Cs2SBr4 [I4/mmm] by r2SCAN+rVV10 -> atomic volume 40.6 A^3/atom